Calculated properties

Crystal & Case & Theory & Remark & Result \\
\hline
amorphous In-Ga-Zn oxide (In:Ga:Zn = 1:3:6) & O atom (neighbours Ga at 1.83 Å (which has 4 O), Zn at 1.92 Å (4 O), Zn at 1.93 Å (4 O)), defect-free, quenched sample 8, 1 eV broadening, energy scale calibrated to ZnO's measured peak & LAK with a full core hole on r2SCAN geometries & such values missed their lab check; a learned potential made the glass & onset of the O K-edge absorption (where the cross-section reaches 0.25 Mb) 532.16 eV; centroid of the O K-edge absorption (over 528 to 548 eV) 538.47 eV; peak energy of the O K-edge absorption (1st of 3 peaks) 534.6 eV; peak energy of the O K-edge absorption (2nd of 3 peaks) 537.1 eV; peak energy of the O K-edge absorption (3rd of 3 peaks) 543.5 eV \\
amorphous GaZnO_x (Ga/Zn = 5/1) & O atom (neighbours Ga at 1.89 Å (which has 4 O), Ga at 1.91 Å (5 O), Ga at 2.05 Å (5 O); 2.55 Å from the defect) at an O vacancy (charge +2; the missing O was bonded to 3 Ga and 1 Zn; nearest metals Ga at 1.9 Å, Ga at 2.3 Å, Zn at 2.5 Å, Ga at 2.8 Å and Ga at 3.0 Å), broadened by 1 eV, energy scale aligned to the experimental peak of ZnO & r2SCAN with half a core hole & such values missed their lab check; a learned potential made the glass; includes a lasting rearrangement of the glass & onset of the O K-edge absorption (where the cross-section reaches 0.25 Mb) 532.69 eV; centroid of the O K-edge absorption (over 528 to 548 eV) 538.77 eV; peak energy of the O K-edge absorption (the only peak) 534.8 eV \\
amorphous InGaO_x (In/Ga = 1/2) & O atom (neighbours Ga at 1.83 Å (which has 4 O), Ga at 1.85 Å (4 O), In at 2.09 Å (6 O); 3.5 Å from the defect) at an O vacancy (charge +2; the missing O was bonded to 1 In and 2 Ga; nearest metals In at 2.4 Å, Ga at 2.5 Å, Ga at 2.6 Å, Ga at 2.8 Å and Ga at 3.2 Å), broadened by 1 eV, energy scale aligned to the experimental peak of ZnO & LAK with a full core hole on r2SCAN geometries & such values missed their lab check; a learned potential made the glass; includes a lasting rearrangement of the glass & onset of the O K-edge absorption (where the cross-section reaches 0.25 Mb) 532.72 eV; centroid of the O K-edge absorption (over 528 to 548 eV) 538.87 eV; peak energy of the O K-edge absorption (1st of 3 peaks) 535.1 eV; peak energy of the O K-edge absorption (2nd of 3 peaks) 538.8 eV; peak energy of the O K-edge absorption (3rd of 3 peaks) 544.7 eV \\
amorphous In-Zn oxide (In:Zn = 2:1) & O atom (neighbours Zn at 1.99 Å (which has 4 O), In at 2.10 Å (5 O), In at 2.15 Å (5 O)), defect-free, quenched sample 1, 1 eV broadening, energy scale calibrated to ZnO's measured peak & r2SCAN with half a core hole & such values missed their lab check; a learned potential made the glass & onset of the O K-edge absorption (where the cross-section reaches 0.25 Mb) 530.71 eV; centroid of the O K-edge absorption (over 528 to 548 eV) 538.30 eV; peak energy of the O K-edge absorption (1st of 4 peaks) 533.2 eV; peak energy of the O K-edge absorption (2nd of 4 peaks) 535.7 eV; peak energy of the O K-edge absorption (3rd of 4 peaks) 539.3 eV; peak energy of the O K-edge absorption (4th of 4 peaks) 546.3 eV \\
amorphous oxide with a metal composition of In:Ga:Zn = 4:1:1 & O atom (neighbours In at 2.10 Å (which has 6 O), In at 2.13 Å (6 O), In at 2.18 Å (5 O), In at 2.39 Å (4 O); 3.07 Å from the defect) at an O vacancy (charge 0; the missing O was bonded to 4 In; nearest metals In at 1.9 Å, In at 2.2 Å, In at 2.3 Å, In at 2.7 Å and In at 3.9 Å), broadened by 1 eV, energy scale aligned to the experimental peak of ZnO & LAK with a full core hole on r2SCAN geometries & such values missed their lab check; a learned potential made the glass & onset of the O K-edge absorption (where the cross-section reaches 0.25 Mb) 530.80 eV; centroid of the O K-edge absorption (over 528 to 548 eV) 538.04 eV; peak energy of the O K-edge absorption (1st of 2 peaks) 532.9 eV; peak energy of the O K-edge absorption (2nd of 2 peaks) 538.5 eV \\
amorphous GaZnO_x (Ga/Zn = 1/1) & O atom (neighbours Ga at 1.85 Å (which has 4 O), Ga at 1.96 Å (5 O), Zn at 2.01 Å (4 O), Ga at 2.18 Å (5 O)), pristine, quenched model 5, 1 eV broadening, energies calibrated against the measured ZnO peak & r2SCAN with half a core hole & such values missed their lab check; a learned potential made the glass & onset of the O K-edge absorption (where the cross-section reaches 0.25 Mb) 532.70 eV; centroid of the O K-edge absorption (over 528 to 548 eV) 539.21 eV; peak energy of the O K-edge absorption (1st of 2 peaks) 535.3 eV; peak energy of the O K-edge absorption (2nd of 2 peaks) 539.7 eV \\
amorphous InZnO_x (In/Zn = 5/1) & O atom (neighbours In at 2.14 Å (which has 4 O), In at 2.21 Å (6 O), Zn at 2.28 Å (4 O), In at 2.33 Å (5 O)), defect-free, quenched sample 7, rearranged to a lower-energy structure, broadened by 1 eV, energy axis aligned to the experimental ZnO peak & LAK with a full core hole on r2SCAN geometries & such values missed their lab check; a learned potential made the glass & onset of the O K-edge absorption (where the cross-section reaches 0.25 Mb) 530.94 eV; centroid of the O K-edge absorption (over 528 to 548 eV) 538.16 eV; peak energy of the O K-edge absorption (1st of 3 peaks) 532.4 eV; peak energy of the O K-edge absorption (2nd of 3 peaks) 537.0 eV; peak energy of the O K-edge absorption (3rd of 3 peaks) 546.1 eV \\
amorphous InGaZnO4 of low density (5.24 g/cm³) & O atom (of those within 4 Å) whose 1s level changes most at an O vacancy (charge +2) & r2SCAN with a full core hole & such values missed their lab check; a learned potential made the glass; some sites aren't minima in HSE06; most sites include a lasting rearrangement of the glass & onset of the O K-edge absorption (where the cross-section reaches 0.25 Mb, with 1 eV broadening, calibrated to ZnO's measured peak, mean over 35 sites) 531.64 eV; onset of the O K-edge absorption (where the cross-section reaches 0.25 Mb, with 1 eV broadening, calibrated to ZnO's measured peak, lowest of 35 sites) 530.27 eV; onset of the O K-edge absorption (where the cross-section reaches 0.25 Mb, with 1 eV broadening, calibrated to ZnO's measured peak, highest of 35 sites) 532.52 eV; scatter (1σ) of the onset of the O K-edge absorption (over 35 sites) 0.60 eV; onset of the O K-edge absorption (where the cross-section reaches 0.25 Mb, with 1 eV broadening, calibrated to ZnO's measured peak, mean over the 3 sites where it's bonded to 1 Ga and 2 Zn) 531.53 eV; onset of the O K-edge absorption (where the cross-section reaches 0.25 Mb, with 1 eV broadening, calibrated to ZnO's measured peak, mean over the 3 sites where it's bonded to 2 In and 1 Ga) 531.57 eV \\